DFT results

Calculations on V_Si-F_i in 4H-carborundum (No. 186) (4H polytype, charge 0, spin 3/2, on the hexagonal site of Si, about Cs symmetry, nucleus: C with 4 Si at 1.87 to 1.89 Å, 2.86 Å from the atom with the most spin, mean of 2 alike) with PBEsol on HSE06 geometries (remark: a state with opposed spins is lower; not HSE06's ground state) yield a ¹³C Fermi contact term a of 7.03 MHz, a ¹³C anisotropic hyperfine parameter b (A∥ = a + 2b) of 1.66 MHz and an atomic spin population (Voronoi partitioning) of 0.048 electrons.

With PBEsol on HSE06 geometries, we obtain for O_C in cubic C (carbon) (No. 227) (charge -1, spin 1/2, about Cs symmetry, nucleus: C with 4 C at 1.49 to 1.55 Å, 1.49 Å from the atom with the most spin) a ¹³C Fermi contact term a of -9.31 MHz, a ¹³C anisotropic hyperfine parameter b (A∥ = a + 2b) of 1.05 MHz and an atomic spin population (Voronoi partitioning) of 0.002 electrons.

Calculations on C_O-Ge_Si in alpha-quartz silicon dioxide (No. 154) (charge -1, spin 1/2, about C1 symmetry, nucleus: C with 1 Si at 1.76 Å and 1 Ge at 1.82 Å, part of the defect and with the most spin) with DD-PBE0 on HSE06 geometries yield a ¹³C Fermi contact term a of 62.8 MHz, a ¹³C anisotropic hyperfine parameter b (A∥ = a + 2b) of 65.8 MHz and an atomic spin population (Voronoi partitioning) of 0.829 electrons.